DFT results

PtRbO₆I (P3̄1c, no. 163)
functional: LDA
remark: doubtful: it includes the strain energy of another functional's geometry
energy relative to the P312 ordering: -0.030 meV/atom

CsGeSbI6 (P-31c)
functional: revPBE0
remark: doubtful: it includes the strain energy of another functional's geometry
energy relative to the P312 ordering: 0.050 meV/atom

PtLaSbO₆ (P3̄1c, no. 163)
functional: LC-ωPBE
remark: doubtful: it includes the strain energy of another functional's geometry
energy relative to the P312 ordering: -0.303 meV/atom

MgTlSbBr₆ (P3̄1m, no. 162)
functional: WC
remark: doubtful: it includes the strain energy of another functional's geometry
energy relative to the P312 ordering: 29.25 meV/atom

CsMnVF6 (P-31m)
functional: BEEF-vdW
remark: doubtful: it includes the strain energy of another functional's geometry
energy relative to the P312 ordering: 46.44 meV/atom

PbCoIrO₆ (P3̄1c, no. 163)
functional: mBEEF
remark: doubtful: it includes the strain energy of another functional's geometry
energy relative to the P312 ordering: 1.488 meV/atom

Na2TeF6 (P-31m), P-31m order with 33% unlike pairs
functional: MS2
energy relative to the P312 ordering: 382.1 meV/atom

BaCuTeO6 (P-31c)
functional: MS-PBEl
remark: doubtful: it includes the strain energy of another functional's geometry
energy relative to the P312 ordering: -0.595 meV/atom